crystal  space group  functional  result
LaY4Cu5  P4/mmm  r²SCAN  Drude plasma frequency 4.80 eV; r.m.s. Fermi speed 5.58 ×10⁵ m/s; product of resistivity and mean free path 12.3 ×10⁻¹⁶ Ω m²; ω_p,min 3.93 eV; largest intraband plasma frequency 5.18 eV; product of resistivity and electron mean free path along the most favourable axis 10.6 ×10⁻¹⁶ Ω m²
Ag3Au4Al  P4/mmm  r²SCAN  Drude plasma frequency 7.34 eV; r.m.s. Fermi speed 11.6 ×10⁵ m/s; product of resistivity and mean free path 11.1 ×10⁻¹⁶ Ω m²; ω_p,min 7.04 eV; largest intraband plasma frequency 7.49 eV; product of resistivity and electron mean free path along the most favourable axis 10.1 ×10⁻¹⁶ Ω m²
Mg8Pd2Ag  Cm, No. 8  r²SCAN  Drude plasma frequency 6.16 eV; r.m.s. Fermi speed 9.01 ×10⁵ m/s; product of resistivity and mean free path 12.5 ×10⁻¹⁶ Ω m²; ω_p,min 5.31 eV; largest intraband plasma frequency 6.73 eV; product of resistivity and electron mean free path along the most favourable axis 10.7 ×10⁻¹⁶ Ω m²
La3Ir2Ga3  Cmcm, No. 63  r²SCAN  Drude plasma frequency 3.23 eV; r.m.s. Fermi speed 3.61 ×10⁵ m/s; product of resistivity and mean free path 17.9 ×10⁻¹⁶ Ω m²; ω_p,min 2.83 eV; largest intraband plasma frequency 3.90 eV; product of resistivity and electron mean free path along the most favourable axis 12.6 ×10⁻¹⁶ Ω m²
Nb6WRh  Pm-3, No. 200  r²SCAN  Drude plasma frequency 3.84 eV; r.m.s. Fermi speed 3.46 ×10⁵ m/s; product of resistivity and mean free path 12.5 ×10⁻¹⁶ Ω m²
Zr2Ti4Co3N3  C2/c  r²SCAN  Drude plasma frequency 1.62 eV; r.m.s. Fermi speed 1.59 ×10⁵ m/s; product of resistivity and mean free path 32.6 ×10⁻¹⁶ Ω m²; ω_p,min 1.20 eV; largest intraband plasma frequency 1.90 eV; product of resistivity and electron mean free path along the most favourable axis 24.2 ×10⁻¹⁶ Ω m²
Ba2Pd4Ge3Sb  P-4m2, No. 115  r²SCAN  Drude plasma frequency 3.86 eV; r.m.s. Fermi speed 4.86 ×10⁵ m/s; product of resistivity and mean free path 17.9 ×10⁻¹⁶ Ω m²; ω_p,min 2.34 eV; largest intraband plasma frequency 4.43 eV; product of resistivity and electron mean free path along the most favourable axis 13.4 ×10⁻¹⁶ Ω m²
ScRh7  Fm-3m, No. 225  r²SCAN  Drude plasma frequency 6.86 eV; r.m.s. Fermi speed 5.60 ×10⁵ m/s; product of resistivity and mean free path 6.15 ×10⁻¹⁶ Ω m²
BiRhIrO6  P4_2nm, No. 102  r²SCAN  Drude plasma frequency 1.59 eV; r.m.s. Fermi speed 1.81 ×10⁵ m/s; product of resistivity and mean free path 45.3 ×10⁻¹⁶ Ω m²; ω_p,min 1.03 eV; largest intraband plasma frequency 1.81 eV; product of resistivity and electron mean free path along the most favourable axis 36.6 ×10⁻¹⁶ Ω m²
Mg2ZrGa  P4/mmm, No. 123  r²SCAN  Drude plasma frequency 4.33 eV; r.m.s. Fermi speed 5.76 ×10⁵ m/s; product of resistivity and mean free path 16.6 ×10⁻¹⁶ Ω m²; ω_p,min 3.83 eV; largest intraband plasma frequency 4.56 eV; product of resistivity and electron mean free path along the most favourable axis 15.2 ×10⁻¹⁶ Ω m²
BaSrCu4Si2  P-6m2  r²SCAN  Drude plasma frequency 4.41 eV; r.m.s. Fermi speed 6.11 ×10⁵ m/s; product of resistivity and mean free path 17.6 ×10⁻¹⁶ Ω m²; ω_p,min 2.63 eV; largest intraband plasma frequency 5.08 eV; product of resistivity and electron mean free path along the most favourable axis 14.3 ×10⁻¹⁶ Ω m²
BaNi2As4  I4/mmm, No. 139  r²SCAN  Drude plasma frequency 3.02 eV; r.m.s. Fermi speed 4.44 ×10⁵ m/s; product of resistivity and mean free path 26.2 ×10⁻¹⁶ Ω m²; ω_p,min 2.51 eV; largest intraband plasma frequency 3.24 eV; product of resistivity and electron mean free path along the most favourable axis 23.4 ×10⁻¹⁶ Ω m²